Computed values

When substitutional C on the O site adjacent to a vacancy on the O sublattice in monoclinic ZrHfO4 (space group Pc) (polar orthorhombic phase, Hf and Zr in alternate (001) planes, charge +3, spin 1/2, on the O site with 1 Hf and 2 Zr at a mean 2.11 Å and the O site with 2 Hf and 1 Zr at a mean 2.11 Å, about C1 symmetry, nucleus: O with 1 C at 1.40 Å, 1 Hf at 2.17 Å and 2 Zr at 2.21 to 2.28 Å, 1.4 Å from the atom with the most spin) is calculated with DFT-HSE06, the net p-electron spin within the atom's projector augmented-wave sphere is 0.063 electrons.